{"compound": "Fe2CoNi(110)", "space_group": "P4/mmm, no. 123", "system": "5.1-Å-thick slab", "method": "vdW-DF-C09", "remark": "doubtful: it includes the strain energy of another functional's geometry", "surface energy [J/m2]": 3.29}
{"compound": "Ta2VC3", "space_group": "Immm", "system": "(010) surface, 6.5 Å film", "method": "PBE", "remark": "doubtful: it includes the strain energy of another functional's geometry", "surface energy [J/m2]": 1.50}
{"compound": "HfNiGeSi(100)", "space_group": "Pmn21, no. 31", "system": "3.9-Å-thick slab", "method": "PET-OMat-S (machine-learned potential)", "surface energy [J/m2]": 1.25}
{"compound": "Fe4Ni(010)", "space_group": "Fmmm, no. 69", "system": "4.0-Å-thick slab", "method": "SevenNet-0 (machine-learned potential)", "surface energy [J/m2]": 1.50}
{"compound": "TaTiSi2", "space_group": "Pmc21", "system": "(010) surface, 10.0 Å film", "method": "r2SCAN+SOC", "remark": "doubtful: it includes the strain energy of another functional's geometry", "surface energy [J/m2]": 2.59}
{"compound": "rutile HfO2", "space_group": "P42/mnm", "system": "(100) surface, 4.8 Å film", "method": "PBE", "remark": "doubtful: it includes the strain energy of another functional's geometry", "surface energy [J/m2]": 1.19}
{"compound": "YVAl6(100)", "space_group": "I4mm, no. 107", "system": "4.0-Å-thick slab", "method": "PBEsol", "surface energy [J/m2]": 1.57}
{"compound": "La2Bi(100)", "space_group": "I4/mmm, no. 139", "system": "4.6-Å-thick slab", "method": "AM05", "surface energy [J/m2]": 0.94}
{"compound": "TaSiC2(11-20)", "space_group": "P3m1, no. 156", "system": "9.7-Å-thick slab", "method": "PBE", "surface energy [J/m2]": 1.82}
{"compound": "GeSiC", "space_group": "Imm2", "system": "(010) surface, 6.9 Å film", "method": "PBEsol", "surface energy [J/m2]": 1.51}
{"compound": "C54 titanium disilicide(010)", "space_group": "Fddd, no. 70", "system": "12.3-Å-thick slab", "method": "PBEsol", "surface energy [J/m2]": 2.18}
{"compound": "TaTiO4", "space_group": "Cmmm", "system": "(010) surface, 6.8 Å film", "method": "SevenNet-0 (machine-learned potential)", "surface energy [J/m2]": 0.51}